Within DFT-r2SCAN, Li2B4O7 (I41cd) is found to have an E above hull of 1 meV per atom, a cohesive energy (E_coh) of 6.27 eV/atom and a D_calc of 2.41 g/cm³. When it is measured, the density is 2.44 g/cm³ (diomignite, natural mineral, directly measured).